Computed values

According to GGA-PBEsol, Ir$_2$Cd$_3$ (P$\bar{3}$m1) (remark: without LO-TO splitting) has a highest-frequency Γ mode without LO–TO splitting of 223 1/cm.